Calculated properties

hexagonal KAs4O6(N3) (P6/mmm, No. 191); r2SCAN; formation energy -1.0 eV/atom
triclinic C30H22Cl4CuN8O4 (P-1, No. 2); r2SCAN+rVV10; mean Bader charge (Cu) 1.20 e; mean Bader charge (C) 0.35 e; mean Bader charge (O) -1.21 e; mean Bader charge (N) -0.94 e; mean Bader charge (H) 0.07 e; mean Bader charge (Cl) -0.21 e
rhombohedral BiZnF6 (R-3, No. 148); r2SCAN; states at Fermi level with spin-orbit coupling 0.27 per eV per atom
orthorhombic K2TaF7 (potassium tantalum fluoride) (Pnma, No. 62); r2SCAN shifted to the HSE06 gap; onset of direct absorption at 1 per μm 8.03 eV; calculated onset above band gap 0.13 eV; onset of direct absorption at 10 per μm 8.66 eV; direct absorption at 589 nm 0.00 per μm; efficiency of an ideal solar cell 0.5 μm thick by direct absorption 0.0 %
hexagonal Zr5Si3P (P63/mcm, No. 193); r2SCAN; permittivity at 633 nm (ε1) 6.8; permittivity at 633 nm (ε2) 21
orthorhombic Sc4GaS2 (Cmcm, No. 63); r2SCAN; states at the Fermi level per eV per atom of its element (Sc 3d) 0.93; states at the Fermi level per eV per atom of its element (Ga 4s) 0.007; states at the Fermi level per eV per atom of its element (Ga 4p) 0.20; states at the Fermi level per eV per atom of its element (S 3p) 0.039
cubic Ag6InO8Cl (Fm-3m, No. 225); r2SCAN; formation energy -0.5 eV/atom
Rb2NaBiCl6 (P21/c); r2SCAN shifted to the HSE06 gap + SOC; onset of direct absorption at 1 per μm 3.84 eV; calculated onset above band gap 0.02 eV; onset of direct absorption at 10 per μm 3.94 eV; direct absorption at 589 nm 0.00 per μm; efficiency of an ideal solar cell 0.5 μm thick by direct absorption 0.2 %
trigonal Rb3NaCr2Cl9 (P-3m1, No. 164); r2SCAN+U+rVV10; electron density of states mass 0.76 m_e; effective density of conduction states at 300 K 1.7e+19 per cm³; distance to the next conduction band of its spin 0.15 eV; distance to the conduction bottom of the other spin 2.19 eV; hole mass 2.0 m_e; hole density of states mass 1.7 m_e
BaSrBiSbO6 (F-43m); r2SCAN; electron density of states mass 0.86 m_e; effective density of conduction states at 300 K 2e+19 per cm³; distance to the next conduction band 2.42 eV; hole mass 0.66 m_e; hole density of states mass 2.5 m_e; effective density of valence states at 300 K 1e+20 per cm³
rhombohedral In5Bi (R32, No. 155); r2SCAN; interband ε2 (0.5 eV) 136; interband ε2 (0.75 eV) 97; interband ε2 (1 eV) 92; interband ε2 (1.25 eV) 72; interband ε2 (1.5 eV) 48; interband ε2 (2 eV) 21
orthorhombic Sr2BiAlS5 (Cmc21, No. 36); r2SCAN shifted to the HSE06 gap; refractive index at long wavelengths 2.47; electronic permittivity 6.12; refractive index at 589 nm 2.64; birefringence at long wavelengths 0.060; birefringence at 589 nm 0.078; Abbe number 11